{"compound": "YLuB4C4", "space_group": "No. 83", "system": "neutral carbon monovacancy (V_C), supercell size: 40 atoms", "method": "r²SCAN+rVV10", "density of electronic states g(E) within roughly 0.4 eV on either side of the Fermi level [states/eV per atom]": 0.168}
{"compound": "NbMoN2", "space_group": "P3m1", "system": "(11-20) surface, 5.8 Å film", "method": "GGA-PBE", "work function [eV]": 3.8}